| compound | space group | system | functional | remark | specific surface energy [J/m^2] |
|---|---|---|---|---|---|
| barium zinc fluoride BaZnF₄ | Cmc2₁, No. 36 | (110) surface plane, 8.0 Å thick | DFT-r2SCAN | doubtful: it includes the strain energy of another functional's geometry | 0.60 |
| CuIn₂ intermetallic | C2/m, No. 12 | (010) surface plane, 3.5 Å thick | DFT-PBE | - | 0.51 |
| barium tin oxide Ba₂SnO₄ | I4/mmm, No. 139 | (001) surface plane, 13.4 Å thick | DFT-PBEsol | doubtful: it includes the strain energy of another functional's geometry | 0.55 |
| Ni₂AgSn intermetallic | Fm3̄m, No. 225 | (110) surface plane, 6.5 Å thick | BLYP | doubtful: it includes the strain energy of another functional's geometry | 0.60 |
| Ruddlesden-Popper Ba₂PbO₄ | I4/mmm, No. 139 | (001) surface plane, 13.3 Å thick | PBE+D3(BJ) | doubtful: it includes the strain energy of another functional's geometry | 0.73 |
| B2 CoFe | Pm3̄m, No. 221 | (110) surface plane, 5.9 Å thick | DFT-PBEsol | - | 2.66 |
| CsCl-type LiAg | Pm-3m | (110) surface, 11.1 Å film | SevenNet-0 (machine-learned potential) | - | 0.53 |
| Zr2Ti2NbN5 | Immm | (010) surface, 6.6 Å film | DFT-PBEsol | - | 1.46 |